| crystal | symmetry | experiment | functional | result |
|---|---|---|---|---|
| orthorhombic K<sub>4</sub>P<sub>2</sub>Se<sub>6</sub>·4H<sub>2</sub>O | Cmce | - | r²SCAN | hole effective mass along [100] 2.3 m0; hole effective mass along the c axis 3.1 m0; m<sub>h</sub>* (∥ b) 11 m0 |
| rhombohedral AgBi(SO<sub>4</sub>)<sub>2</sub> | R-3 | - | r²SCAN | hole effective mass m<sub>h</sub>* in the (001) plane 4.1 m0; hole effective mass along the c axis 2.7 m0 |
| C14H19NO2 | P21 | - | r²SCAN+rVV10 | m<sub>h</sub>* (∥ b) 1.7 m0; m* of holes at 3° from the a-axis 6.1 m0; effective mass of holes at 3° to the ab-plane normal 46 m0 |
| tetragonal Ra<sub>2</sub>InO<sub>3</sub>F | P4/nmm | - | r²SCAN | hole effective mass m<sub>h</sub>* in the (001) plane 0.65 m0 |
| Bi2FeSnO6 | P21/c | - | r²SCAN+U | hole effective mass along [100] 10 m0; m<sub>h</sub>* (∥ b) 18 m0 |
| brannerite PuTi<sub>2</sub>O<sub>6</sub> | - | - | r²SCAN | valence-band hole effective mass at an angle of 11° to c 0.87 m0; m<sub>h</sub>* (∥ b) 3.1 m0; hole effective mass at 11 degrees from the direction perpendicular to the bc plane 8.8 m0 |
| 27R-SiC | - | SiC (4H, P63mc): hole mass 0.66 m_e (in the basal plane, 298 K), hole mass 1.75 m_e (along c, 298 K) | r²SCAN | hole effective mass m<sub>h</sub>* in the (001) plane 1.2 m0; hole effective mass along the c axis 2.0 m0 |
| TlCaF5 | C2/c | - | r²SCAN | effective mass of holes normal to the (100) plane 1.5 m0; m<sub>h</sub>* (∥ b) 7.5 m0; hole effective mass along the c axis 14 m0 |
| orthorhombic K<sub>2</sub>SrCdP<sub>2</sub> | Pmc2<sub>1</sub> | - | r²SCAN+rVV10 | hole effective mass along [100] 0.74 m0; hole effective mass along the c axis 0.98 m0; m<sub>h</sub>* (∥ b) 31 m0 |
| Sr6N3ClF2 | P-3m1 | - | r²SCAN | hole effective mass m<sub>h</sub>* in the (001) plane 6.2 m0 |
| triclinic FeTiF<sub>6</sub> | P-1 | - | r²SCAN+U | m*<sub>h</sub> (∥ [101]) 8.3 m0 |
| orthorhombic CCl<sub>3</sub>F | Pbca | - | r²SCAN+rVV10 | hole effective mass along [100] 2.6 m0; m<sub>h</sub>* (∥ b) 3.0 m0; hole effective mass along the c axis 30 m0 |
| CsNa2Tl3Cl6 | C2/m | - | r²SCAN+rVV10 | hole effective mass along the c axis 1.5 m0; m<sub>h</sub>* (∥ b) 1.7 m0; effective mass of holes normal to the (100) plane 22 m0 |
| tetragonal Fr<sub>2</sub>PtH<sub>2</sub> | I4/mmm | - | r²SCAN+rVV10 | hole effective mass m<sub>h</sub>* in the (001) plane 1.1 m0 |
| KGd2AgS4 | Cmcm | - | r²SCAN | hole effective mass along [100] 0.40 m0; hole effective mass along the c axis 1.6 m0; m<sub>h</sub>* (∥ b) 8.3 m0 |
| triclinic C<sub>7</sub>H<sub>10</sub>ClN<sub>3</sub>O<sub>3</sub>S | P-1 | - | r²SCAN+rVV10 | m* of holes at 5° from the a-axis 1.9 m0; hole mass 10° off the (010) normal 3.2 m0 |
| Ba2MgUS6 | P21/c | - | r²SCAN+rVV10 | effective mass of holes at 7° to the ab-plane normal 1.7 m0; m* of holes at 7° from the a-axis 2.7 m0; m<sub>h</sub>* (∥ b) 2.9 m0 |
| trigonal AcGeSbO<sub>6</sub> | P-31c | - | r²SCAN | hole effective mass m<sub>h</sub>* in the (001) plane 2.3 m0; hole effective mass along the c axis 3.9 m0 |
| monoclinic Y<sub>2</sub>S<sub>3</sub> | C2/m | - | r²SCAN+rVV10 | hole effective mass perpendicular to the ab plane 0.53 m0; hole effective mass along [100] 1.8 m0; m<sub>h</sub>* (∥ b) 2.1 m0 |
| tetragonal NaGdMo<sub>2</sub>O<sub>8</sub> | I-4 | - | r²SCAN | hole effective mass m<sub>h</sub>* in the (001) plane 2.4 m0; hole effective mass along the c axis 14 m0 |
| orthorhombic Ca<sub>5</sub>Al<sub>2</sub>Sb<sub>6</sub> | Pbam | - | r²SCAN+rVV10 | hole effective mass along the c axis 0.17 m0; m<sub>h</sub>* (∥ b) 1.2 m0; hole effective mass along [100] 5.9 m0 |
| rhombohedral Rb<sub>2</sub>Mg<sub>3</sub>HgF<sub>12</sub> | R-3m | - | r²SCAN | hole effective mass m<sub>h</sub>* in the (001) plane 3.5 m0 |
| Ba1 F4 O1 Ti1 | No. 57 | - | r²SCAN | hole effective mass along the c axis 1.1 m0; m<sub>h</sub>* (∥ b) 7.6 m0; hole effective mass along [100] 22 m0 |
| olivine MgNiSiO<sub>4</sub> | - | - | r²SCAN+U | m<sub>h</sub>* (∥ b) 2.1 m0; hole effective mass along [100] 4.8 m0; hole effective mass along the c axis 14 m0 |